Crystal	Space group	System	Theory	Remark	Result
C2TbW(001) surface	#62	terminated by C over W	DFT-r2SCAN	-	direction-averaged surface stress (tensile positive) -2.3 N/m
AlBa2NbO6	#225	vacant Ba site (Va(Ba))	r²SCAN with HSE06 band edges	further charges may be stable	trap level E_t − E_v (+2/-1) 0.51 eV; trap depth E_c − E_t (+2/-1) 3.97 eV; trap level E_t − E_v (-1/-2) 0.59 eV; trap depth E_c − E_t (-1/-2) 3.89 eV
CoCr4NiS8(110) surface	#216	terminated by 2 S over 2 Cr, from the bulk band edges	DFT-HSE06	-	ionisation energy 6.37 eV
AsGdOZn(101) surface	#129	terminated by As over ZnO	DFT-r2SCAN	-	local moment on the gadolinium atoms nearest the surface 6.84 μ_B
α-quartz O2Si	-	H hopping between interstitial positions, q=+1	DFT-r2SCAN	this method missed its lab check	ΔE_m ([0 0 1] direction) 0.31 eV
Ge2SeTe(100) surface	#6	terminated by Ge over Se and, on the other side, terminated by Te over Ge	r²SCAN+rVV10	-	average surface formation energy 0.56 J/m^2; average isotropic surface stress (positive = tensile) 0.5 N/m
epsilon-Cu3Sn(010) surface	#59	terminated by a half layer of Cu over CuSn	DFT-r2SCAN	-	γ_surf 1.09 J/m^2
BCa3N3(210) surface	#123	terminated by a half layer of Ca2N over CaBN2, from the bulk band edges	DFT-r2SCAN	-	electron affinity χ 1.33 eV
MgS(01-12) surface	#160	terminated by a half layer of S over Mg, S, Mg and S, from the bulk band edges	DFT-r2SCAN	-	electron affinity χ 2.86 eV
α-Al2O3	R-3c	N on O's site next to Zr on Al's site	PBE0	N_O–Zr_Al(+4) may not be converged; the host may rearrange around N_O–Zr_Al(+4)	complex binding energy for N(O)^{•••} + Zr(Al)^{•} ⇌ (N(O)–Zr(Al))^{••••} (positive if bound) -0.42 eV
beta-InSe	#194	substitutional P impurity at the Se site (P(Se)), at the chemical potential limit most favorable to the defect	r²SCAN+rVV10 with HSE06 band edges	-	energy of defect formation with the Fermi level at the gap centre 0.97 eV
Se3SiSn	#14	Sn-on-Se antisite defect (Sn(Se)), 4e (0.51, 0.72, 0.81), under optimal growth conditions for forming this defect	r²SCAN+rVV10 with HSE06 band edges	-	energy of defect formation with the Fermi level at the gap centre 1.77 eV